Computed values

| crystal | case | functional | remark | result |
|---|---|---|---|---|
| amorphous InGaZnO₄ cooled from the melt at 3 K/ps | O atom (bonded to 1 In and 3 Zn at 1.98 to 2.14 Å), defect-free, quenched sample 1 | HSE06 on r2SCAN geometries | such values missed their lab check; a learned potential made the glass | quadrupole coupling C_Q of ¹⁷O -1.54 MHz |
| amorphous In-Ga-Zn oxide (In:Ga:Zn = 4:2:3) | O atom (bonded to 2 In and 2 Zn at 1.94 to 2.21 Å), defect-free, quenched sample 5 | DFT (r2SCAN) | such values missed their lab check; a learned potential made the glass | quadrupole coupling C_Q of ¹⁷O -2.59 MHz; field-gradient asymmetry η 0.59 |